Simulation summary

Within LDA, a neutral Pd vacancy in Pd2Au [I4/mmm] (27-atom cell, Pd-rich) (remark: doubtful: it includes the strain energy of another functional's geometry) is found to have an E$_{form}$ of 1.67 eV. A neutral vacant platinum site (VPt) (site 1 of 3) in Pt$_{5}$Ag [No. 123] (24-atom supercell, Pt-rich conditions) was studied in r2SCAN+SOC (remark: doubtful: it includes the strain energy of another functional's geometry), where its E$_{form}$ equals 0.55 eV. Within HSE06, a neutral Ge vacancy (12-fold site) in Hf10Ge7 [P-31m] (34-atom cell, Ge-rich) (remark: doubtful: it includes the strain energy of another functional's geometry) is found to have an E$_{form}$ of 4.28 eV. A neutral Pt-on-Sn antisite in NbPt6Sn [P4/mmm] (32-atom cell, from the pure elements) was studied in PET-OMAD-S (machine-learned potential), where its E$_{form}$ equals 0.74 eV. Within PET-OMat-S (machine-learned potential), a neutral vacant cobalt site (VCo) in CaCoGa$_{4}$ [No. 51] (24-atom supercell, referenced to the pure elements) is found to have an E$_{form}$ of 1.08 eV. A neutral tin-on-tellurium antisite (SnTe) (next to 2 Pb and 4 Sn) in SrPb$_{2}$SnTe$_{4}$ [No. 123] (32-atom supercell, referenced to the pure elements) was studied in HSE06 (remark: doubtful: it includes the strain energy of another functional's geometry), where its E$_{form}$ equals 2.13 eV. Within r2SCAN+rVV10, a neutral vacant oxygen site (VO) (next to 1 Fe and 1 Ti) in Sr$_{3}$TiFe$_{2}$O$_{9}$ [No. 164] (45-atom supercell, referenced to the pure elements) (remark: doubtful: it includes the strain energy of another functional's geometry) is found to have an E$_{form}$ of 1.95 eV. A neutral Ag vacancy (next to 4 Ag, 5 Hf and 1 Pd) in Hf2PdAg3 [P4mm] (24-atom cell, from the pure elements) was studied in r²SCAN, where its E$_{form}$ equals 1.41 eV. A neutral Al-on-Y antisite in Y2Cu3Zn4Al [P-4m2] (40-atom cell, from the pure elements) was studied in r2SCAN+SOC (remark: doubtful: it includes the strain energy of another functional's geometry), where its E$_{form}$ equals 2.52 eV. A neutral aluminum-on-nickel antisite (AlNi) in CaNi$_{3}$Al$_{2}$ [No. 191] (36-atom supercell, referenced to the pure elements) was studied in r²SCAN, where its E$_{form}$ equals 0.58 eV. A neutral vacant nickel site (VNi) in CaNi$_{3}$O$_{4}$ [No. 223] (32-atom supercell, referenced to the pure elements) was studied in PBEsol (remark: doubtful), where its E$_{form}$ equals 1.71 eV. Within LDA, the neutral boron interstitial (B$_{\mathrm{i}}$) in LaCr$_{6}$S$_{8}$ [No. 148] (30-atom supercell, referenced to the pure elements) (remark: doubtful: it includes the strain energy of another functional's geometry) is found to have an E$_{form}$ of 1.96 eV. A neutral copper-on-aluminum antisite (CuAl) (14-fold site) in Rh$_{4}$CuAl$_{3}$ [No. 47] (32-atom supercell, referenced to the pure elements) was studied in HSE06 (remark: doubtful: it includes the strain energy of another functional's geometry), where its E$_{form}$ equals 2.93 eV. Within MACE-MPA-0 (machine-learned potential), a neutral vacant selenium site (VSe) (site 2 of 2) in Cd$_{6}$SSe$_{2}$Te$_{3}$ [No. 8] (36-atom supercell, referenced to the pure elements) is found to have an E$_{form}$ of 2.49 eV. A neutral vacant antimony site (VSb) (next to 4 In) in In$_{4}$BSb$_{5}$ [No. 8] (30-atom supercell, referenced to the pure elements) was studied in HSE06 (remark: doubtful: it includes the strain energy of another functional's geometry), where its E$_{form}$ equals 2.46 eV. A neutral Pd vacancy (site 2 of 5) in ZrTiPd14 [P4/mmm] (32-atom cell, from the pure elements) was studied in PBEsol, where its E$_{form}$ equals 1.33 eV. Within r2SCAN+SOC, a neutral vacant germanium site (VGe) in Ti$_{3}$Ir$_{2}$Ge$_{3}$ [No. 189] (24-atom supercell, referenced to the pure elements) (remark: doubtful: it includes the strain energy of another functional's geometry) is found to have an E$_{form}$ of 2.20 eV. Within PBEsol, a neutral Mn vacancy (site 1 of 2) in Rb2Mn3S4 [C2/m] (36-atom cell, from the pure elements) (remark: not the ground state) is found to have an E$_{form}$ of 0.49 eV. A neutral gallium-on-zinc antisite (GaZn) in Zn$_{2}$Ga$_{3}$Al$_{6}$ [No. 166] (44-atom supercell, referenced to the pure elements) was studied in r²SCAN, where its E$_{form}$ equals 0.09 eV. A neutral vacant silicon site (VSi) (site 2 of 3) in Ca$_{2}$TiPt$_{3}$Si$_{4}$ [No. 115] (40-atom supercell, referenced to the pure elements) was studied in AM05 (remark: doubtful: it includes the strain energy of another functional's geometry), where its E$_{form}$ equals 1.76 eV. A neutral Zn vacancy (site 3 of 4) in CdZn2Se2Te [Cm] (36-atom cell, from the pure elements) was studied in PBEsol, where its E$_{form}$ equals 2.85 eV. A neutral rhenium-on-scandium antisite (ReSc) (next to 12 Re, 1 Sc and 3 U) in Sc$_{3}$URe$_{8}$ [No. 156] (36-atom supercell, referenced to the pure elements) was studied in r²SCAN (remark: doubtful: it includes the strain energy of another functional's geometry), where its E$_{form}$ equals 2.49 eV. Within LDA, a neutral sulfur-on-bromine antisite (SBr) in a sheet of ZrSHBr (48-atom supercell, referenced to the pure elements) (remark: doubtful: it includes the strain energy of another functional's geometry) is found to have an E$_{form}$ of 1.15 eV. Within r2SCAN+D3(BJ)-ATM, a neutral vacant oxygen site (VO) (3-fold site) in BaCaRu$_{2}$O$_{8}$ [No. 148] (36-atom supercell, referenced to the pure elements) (remark: doubtful: it includes the strain energy of another functional's geometry) is found to have an E$_{form}$ of 2.29 eV.